1. PdTa3Si4 (No. 6): MACE-MPA-0 (machine-learned potential) (remark: doubtful: it relaxed to a cell whose proportions differ from the given one's by over 8%) Voigt–Reuss–Hill shear modulus 47.62 GPa, isotropic Young's modulus in the Voigt–Reuss–Hill (VRH) scheme 132.2 GPa
2. scandium aluminate (No. 146), R3 ordering, 50% unlike pairs: rigid-ion Morse (force field) Voigt–Reuss–Hill shear modulus 96.70 GPa, isotropic Young's modulus in the Voigt–Reuss–Hill (VRH) scheme 255.2 GPa, highest Γ-point phonon frequency of the simulation cell 856.5 cm-1, configurational energy (R3c ordering taken as zero) 12.47 meV per atom; vs experiment: ScAlO3 (perovskite, Pnma): shear modulus 140 GPa (isotropic aggregate)
3. Ca3Ba (No. 225): PBE+SOC Voigt–Reuss–Hill shear modulus 7.64 GPa, isotropic Young's modulus in the Voigt–Reuss–Hill (VRH) scheme 19.49 GPa, elastic stiffness c11 18.31 GPa, elastic stiffness c12 12.55 GPa, elastic stiffness c44 14.33 GPa, Poisson's ratio (Hill) 0.276
4. sinoite (disilicon dinitride oxide): DFT-PBE Voigt–Reuss–Hill shear modulus 93.94 GPa, isotropic Young's modulus in the Voigt–Reuss–Hill (VRH) scheme 227.5 GPa, Poisson's ratio (Hill) 0.211, longitudinal sound velocity v_l (polycrystalline) 9.688 km/s, shear sound speed (polycrystalline) 5.863 km/s; vs experiment: shear modulus 92 GPa (ceramic, hot-pressed), Young's modulus 230 GPa (ceramic, extrapolated to zero porosity, MgO additive, ultrasonic phase comparison), Poisson's ratio 0.2 (ceramic, hot pressed with 5 wt% MgO, 99% dense)
5. Li8GeO6 (No. 185): rigid-ion Morse (force field) Voigt–Reuss–Hill shear modulus 40.64 GPa, isotropic Young's modulus in the Voigt–Reuss–Hill (VRH) scheme 108.1 GPa, elastic stiffness c11 151.1 GPa, elastic stiffness c12 79.72 GPa, elastic stiffness c13 78.04 GPa, elastic stiffness c33 178.8 GPa
6. zinc-blende SiGe (No. 216): GFN1-xTB (tight binding) Voigt–Reuss–Hill shear modulus 39.20 GPa, isotropic Young's modulus in the Voigt–Reuss–Hill (VRH) scheme 100.4 GPa, total-energy difference E − E_Cm 18.20 meV per atom
7. ZnCd2Te3 (No. 156): DFT-PBE Voigt–Reuss–Hill shear modulus 15.75 GPa, isotropic Young's modulus in the Voigt–Reuss–Hill (VRH) scheme 41.48 GPa, elastic stiffness c11 61.12 GPa, elastic stiffness c12 26.51 GPa, elastic stiffness c13 23.98 GPa
8. ZnSiSe3 (No. 161): DFT-PBE Voigt–Reuss–Hill shear modulus 8.84 GPa, isotropic Young's modulus in the Voigt–Reuss–Hill (VRH) scheme 25.29 GPa, elastic stiffness c11 102.3 GPa, elastic stiffness c12 67.50 GPa, elastic stiffness c13 31.06 GPa, elastic stiffness c33 94.27 GPa
9. Al4HgNiMn2 (No. 47): PET-OMat-S (machine-learned potential) Voigt–Reuss–Hill shear modulus 47.09 GPa, isotropic Young's modulus in the Voigt–Reuss–Hill (VRH) scheme 124.6 GPa, Poisson's ratio (Hill) 0.323, longitudinal sound velocity v_l (polycrystalline) 5.104 km/s, shear sound speed (polycrystalline) 2.611 km/s, elastic-constant Debye temperature T_D 358.4 K
10. GaIn3P2As2 (No. 160): PET-OMAD-S (machine-learned potential) Voigt–Reuss–Hill shear modulus 28.81 GPa, isotropic Young's modulus in the Voigt–Reuss–Hill (VRH) scheme 74.62 GPa, elastic stiffness c11 104.8 GPa, elastic stiffness c12 40.85 GPa, elastic stiffness c13 35.39 GPa, elastic stiffness c33 113.3 GPa
11. diamond cubic Si (Fd-3m): GFN1-xTB (tight binding) Voigt–Reuss–Hill shear modulus 47.10 GPa, isotropic Young's modulus in the Voigt–Reuss–Hill (VRH) scheme 119.0 GPa, ΔE relative to the 2H diamond structure -17.63 meV per atom, Poisson's ratio (Hill) 0.264, empirically estimated Vickers hardness 7.112 GPa; vs experiment: shear modulus 68.1 GPa (treated as isotropic solid), Young's modulus 179 GPa (diamond cubic, 298 K), Poisson's ratio 0.22 (diamond, single crystal), Knoop hardness 1150 kgf/mm² (diamond, 300 K)
12. Bi2LiNaO6 (No. 146): MACE-MPA-0 (machine-learned potential) Voigt–Reuss–Hill shear modulus 20.83 GPa, isotropic Young's modulus in the Voigt–Reuss–Hill (VRH) scheme 54.06 GPa, elastic stiffness c11 146.5 GPa, elastic stiffness c12 67.65 GPa, elastic stiffness c13 12.46 GPa, elastic stiffness c33 36.78 GPa
13. Al2PAs (No. 160): GFN1-xTB (tight binding) Voigt–Reuss–Hill shear modulus 32.70 GPa, isotropic Young's modulus in the Voigt–Reuss–Hill (VRH) scheme 84.60 GPa, elastic stiffness c11 120.1 GPa, elastic stiffness c12 46.59 GPa, elastic stiffness c13 38.14 GPa, elastic stiffness c33 128.6 GPa
14. SrKI3 (No. 127): DFT-PBE Voigt–Reuss–Hill shear modulus 5.20 GPa, isotropic Young's modulus in the Voigt–Reuss–Hill (VRH) scheme 13.84 GPa, elastic stiffness c11 17.74 GPa, elastic stiffness c12 14.00 GPa, elastic stiffness c13 6.15 GPa
15. Ge2SSe (No. 166): PET-OMAD-S (machine-learned potential) Voigt–Reuss–Hill shear modulus 35.04 GPa, isotropic Young's modulus in the Voigt–Reuss–Hill (VRH) scheme 89.29 GPa, elastic stiffness c11 110.7 GPa, elastic stiffness c12 33.73 GPa, elastic stiffness c13 53.14 GPa, elastic stiffness c33 91.08 GPa
16. La2Pd3IrSi4 (P4mm): PET-MAD-S 1.6 (machine-learned potential) Voigt–Reuss–Hill shear modulus 42.43 GPa, isotropic Young's modulus in the Voigt–Reuss–Hill (VRH) scheme 113.5 GPa, elastic stiffness c11 176.9 GPa, elastic stiffness c12 64.96 GPa, elastic stiffness c13 98.75 GPa, elastic stiffness c33 171.0 GPa
17. Ta2NbSi6 (No. 12): PET-MAD-S 1.6 (machine-learned potential) Voigt–Reuss–Hill shear modulus 135.7 GPa, isotropic Young's modulus in the Voigt–Reuss–Hill (VRH) scheme 314.3 GPa
18. HgCd4Se5 (No. 44): PET-OMat-S (machine-learned potential) Voigt–Reuss–Hill shear modulus 14.65 GPa, isotropic Young's modulus in the Voigt–Reuss–Hill (VRH) scheme 39.51 GPa
19. strontium plumbate (No. 221): MACE-MPA-0 (machine-learned potential) Voigt–Reuss–Hill shear modulus 57.46 GPa, isotropic Young's modulus in the Voigt–Reuss–Hill (VRH) scheme 147.1 GPa, elastic stiffness c11 223.1 GPa, elastic stiffness c12 55.45 GPa, elastic stiffness c44 44.44 GPa, Poisson's ratio (Hill) 0.280
20. silicon carbide (No. 187): DFT-PBEsol Voigt–Reuss–Hill shear modulus 157.8 GPa, isotropic Young's modulus in the Voigt–Reuss–Hill (VRH) scheme 374.7 GPa, elastic stiffness c11 475.2 GPa, elastic stiffness c12 90.63 GPa, elastic stiffness c13 33.48 GPa; vs experiment: SiC (6H, P63mc): shear modulus 194 GPa (ceramic, representative of fully dense polycrystal); SiC (phase not stated): Young's modulus 470 GPa (293 K)
21. CrMo3S4Se4 (No. 156): rVV10 (remark: doubtful) Voigt–Reuss–Hill shear modulus 32.18 GPa, isotropic Young's modulus in the Voigt–Reuss–Hill (VRH) scheme 80.30 GPa, elastic stiffness c11 179.4 GPa, elastic stiffness c12 46.72 GPa, elastic stiffness c13 14.66 GPa, elastic stiffness c33 55.02 GPa
22. Al5Ag3 (No. 123): EAM (force field) Voigt–Reuss–Hill shear modulus 28.69 GPa, isotropic Young's modulus in the Voigt–Reuss–Hill (VRH) scheme 78.64 GPa, elastic stiffness c11 130.9 GPa, elastic stiffness c12 89.92 GPa, elastic stiffness c13 86.95 GPa, elastic stiffness c33 123.0 GPa
23. Al4P3N (No. 215): GFN1-xTB (tight binding) Voigt–Reuss–Hill shear modulus 36.79 GPa, isotropic Young's modulus in the Voigt–Reuss–Hill (VRH) scheme 94.60 GPa, elastic stiffness c11 107.7 GPa, elastic stiffness c12 56.49 GPa, elastic stiffness c44 46.92 GPa, Poisson's ratio (Hill) 0.286
24. In3PAs2 (No. 44): SevenNet-0 (machine-learned potential) Voigt–Reuss–Hill shear modulus 19.56 GPa, isotropic Young's modulus in the Voigt–Reuss–Hill (VRH) scheme 51.44 GPa, Poisson's ratio (Hill) 0.315, empirically estimated Vickers hardness 2.954 GPa, longitudinal sound velocity v_l (polycrystalline) 3.756 km/s, shear sound speed (polycrystalline) 1.953 km/s